Simulation summary

crystal, space group, system, expt., functional, remark, magnetic moment [μB/atom]
Co₂PtNiAl₂, "P4mm, no. 99", -, -, BEEF-vdW, -, 0.24
Ni₂Co₃Pd, "P6̄m2, no. 187", -1.5% biaxial strain in the (11-20) plane, -, LDA (VWN), -, 1.13
TiCo₂Sn, "Fm3̄m, no. 225", on the lattice of HfCo2Sn, unstrained TiCo2Sn (Fm-3m): saturation moment per atom 0.482 μB (at 4.2 or 5 K), DFT-r2SCAN, -, 0.50
CoMoN₂, "P6₃/mmc, no. 194", on the lattice of CdMoN2, -, DFT-r2SCAN, -, 0.73
BaLaV2O5, P4/mmm, -, -, PBEsol+SOC, -, 0.38
CsLiMnTe₂, "I4̄m2, no. 119", +0.8% biaxial strain in the (001) plane, -, PBEsol+U, not the ground state, 1.00
LiFeSn₂O₆, "R3, no. 146", -, -, DFT-r2SCAN, not the ground state, 0.50
MnAu2, I4/mmm, on the lattice of TiAu2, "unstrained MnAu2 (I4/mmm): saturation moment per atom 1.16 μB (in a saturating field, field-induced ferromagnetic state, above 20 kOe)", DFT-r2SCAN, -, 1.41
CsOsF₆, "R3̄, no. 148", -1.5% uniaxial strain along [1-100], -, vdW-DF-cx, -, 0.38
NbReSeTe₃, "P3m1, no. 156", -, -, r²SCAN+rVV10, doubtful: two programs disagree under rVV10, 0.22
Sr2MnSnO6, I4/m, -, -, DD-r²SCANH, -, 0.30
CoIrPt₈, "P4/m, no. 83", -, -, revTPSS, -, 0.36